RPBE ΔSCF on r2SCAN+rVV10 geometries gives a surface Ru atom (bonded to 9 Ru, and to N of the adsorbate; 1.2 Å below the adsorbate-free surface's top heavy atom; one of 2 alike) beside intact adsorbed 1,3-dimethylimidazol-2-ylidene on O(2×2)/Ru(0001) surface with hcp-site O at 1/4 ML coverage (surface concentration Γ = 0.99 nm⁻²) (remark: its lab check passed, but had no case like this; a bond of the surface opens) a binding energy of the Ru 3d5/2 photoemission line (zero at the Fermi level, calibrated using one measured line) of 279.97 eV and a ΔEB(Ru 3d5/2) relative to the substrate line of -0.03 eV.

RPBE ΔSCF on r2SCAN+rVV10 geometries gives a surface Ru atom (bonded to H, 6 Al and 4 Ru, and to C and Ru of the adsorbate; 0.1 Å above the adsorbate-free surface's top heavy atom) beside intact adsorbed Ru(EtCp)2 on bare, unpassivated (110) RuAl (surface concentration Γ = 1.00 nm⁻²) (remark: its lab check passed, but had no case like this; partly dissociated, with a bond stretched by over 18%; its calibration, in a metal, may not carry over; at best metastable, as a reacted form is lower) a binding energy of the Ru 3d5/2 photoemission line (zero at the Fermi level, calibrated using one measured line) of 278.99 eV.